{"compound": "Mg5Si3", "space_group": "#140", "method": "DFT (LDA)", "density of states within about 0.4 eV of the Fermi level [states/eV per atom]": 0.344}
{"compound": "Mg2CoCu3O6", "space_group": "#6", "method": "DFT-PBEsol", "remark": "doubtful", "energy of formation [eV per atom]": -1.27}
{"compound": "Ru2Rh3Pt4", "space_group": "#12", "system": "(100) surface plane, 21.8 Å film", "method": "PET-MAD-S 1.6 (machine-learned potential)", "surface energy [J/m²]": 2.80}
{"compound": "Li4SrBi2", "space_group": "#166", "system": "V_Bi^{0} defect, 49-atom cell", "method": "hybrid DFT (HSE06)", "largest spin moment on one atom [μB]": 0.011}
{"compound": "ordered Ga0.875Al0.125P0.875As0.125", "space_group": "#8", "system": "P_Ga^{0} defect (site 3 of 7), 32-atom cell, from the pure elements", "method": "AM05", "remark": "doubtful: it includes the strain energy of another functional's geometry", "defect formation energy [eV]": 2.50}
{"compound": "Ta2BSe2", "space_group": "R-3m", "system": "sheet, 3 layers", "method": "r2SCAN+D3(BJ)", "density of states within about 0.2 eV of the Fermi level [states/eV per atom]": 0.305}
{"compound": "β-CoGa", "system": "Ni_Ga defect, 1 in 16", "method": "HISS", "density of states within about 0.4 eV of the Fermi level [states/eV per atom]": 0.220}
{"compound": "CdGeAs2", "space_group": "#43", "method": "MS-PBEl", "volume [Å³ per atom]": 25.7}
{"compound": "RbAgI2", "space_group": "#119", "system": "(100) surface plane, 6.7 Å film", "method": "hybrid DFT (HSE06)", "remark": "doubtful: the cell's symmetry or starting geometry may have kept it from a lower structure", "ionization potential [eV]": 5.14}
{"compound": "ScHfAu4", "space_group": "#12", "system": "(010) surface plane, 7.0 Å film", "method": "DFT (r2SCAN)", "work function [eV]": 4.05}
{"compound": "MgCd4Se5", "space_group": "I-4", "method": "hybrid DFT (HSE06)", "lattice constant a [Å]": 9.652, "lattice constant c [Å]": 6.105, "density [g/cm³]": 5.074, "mean distance to the nearest neighbour [Å]": 2.619, "shortest distance between two atoms [Å]": 2.581}
{"compound": "Ti5MoBi2", "space_group": "#139", "method": "AM05", "density of states within about 0.4 eV of the Fermi level [states/eV per atom]": 0.932}